DFT results

crystal	symmetry	case	functional	remark	substitution energy [eV]
B5P3As2	#44	selenium-for-phosphorus substitution (SeP) (site 2 of 2), 1/9 substitution	DFT (LDA)	doubtful: it includes the strain energy of another functional's geometry	2.28
Ga5As4Bi	Cm	Se substituting for As (site 2 of 2), 1 in 12	DFT-r2SCAN	doubtful: it includes the strain energy of another functional's geometry	0.42